DFT results

hexagonal MgIrP (magnesium iridium phosphide) [P-62m, No. 189] was studied in AM05, where its formation enthalpy equals -0.61 eV atom⁻¹.
Within AM05, MgCdTi2N4 [Pc] (remark: doubtful: it includes the strain energy of another functional's geometry) is found to have a formation enthalpy of -0.96 eV atom⁻¹.
Within vdW-DF2, tetragonal BaPdZnSb2 (barium palladium zinc antimonide) [P4/nmm, No. 129] (remark: doubtful: it includes the strain energy of another functional's geometry) is found to have a formation enthalpy of -0.47 eV atom⁻¹.
Within DFT-PBEsol, BaIrPtS5O [P1] is found to have a formation enthalpy of -0.68 eV atom⁻¹.
Within DFT-PBEsol, InAl6N7 [Imm2] is found to have a formation enthalpy of -1.22 eV atom⁻¹.
A two-dimensional (2D) nanosheet of monoclinic Hf3VSe6Te2 [Pm, No. 6] (1-layer-thick film) was studied in DFT (r2SCAN) (remark: doubtful: it includes the strain energy of another functional's geometry), where its formation enthalpy equals -1.19 eV atom⁻¹.
Within rVV10, tetragonal intermetallic CaMgAu5 [I-4m2, No. 119] (remark: doubtful: it includes the strain energy of another functional's geometry) is found to have a formation enthalpy of -0.55 eV atom⁻¹.
rhombohedral HfZr2S3Se3 [R3, No. 146] was studied in PET-OMAD-S+D3(BJ) (machine-learned potential), where its formation enthalpy equals -1.51 eV atom⁻¹.
Within DFT (LDA), monoclinic intermetallic Ca4Zn3Cu3Al2 [Pm, No. 6] (remark: doubtful: it includes the strain energy of another functional's geometry) is found to have a formation enthalpy of -0.25 eV atom⁻¹.
Sc5Ga2N7 [C2/m] was studied in MACE-MPA-0 (machine-learned potential), where its formation enthalpy equals -1.37 eV atom⁻¹.
monoclinic intermetallic Rh5PtNi2 [Cm, No. 8] was studied in DFT-PBEsol, where its formation enthalpy equals 0.03 eV atom⁻¹.
Within DFT (r2SCAN), tetragonal CsK2InBr4 (cesium potassium indium bromide) [I4/mmm, No. 139] is found to have a formation enthalpy of -1.75 eV atom⁻¹.
Cu5AgO2 [Cm] was studied in DFT-PBEsol, where its formation enthalpy equals -0.17 eV atom⁻¹.
Within DFT-PBEsol, hexagonal intermetallic La6InPb2 [P-62m, No. 189] is found to have a formation enthalpy of -0.45 eV atom⁻¹.
Within rVV10, a sheet of SiSbSe3 [R-3] (1 layer) is found to have a formation enthalpy of -0.23 eV atom⁻¹.
orthorhombic Nb3GaC (niobium gallium carbide) [Cmcm, No. 63] was studied in DFT (LDA) (remark: doubtful: it includes the strain energy of another functional's geometry), where its formation enthalpy equals -0.56 eV atom⁻¹.